At the DFT (PBE) level, orthorhombic palladium monosilicide (010) (6.9 Å film) shows an electronic density of states near the Fermi level (within about 0.2 eV) of 0.362 states/eV per atom.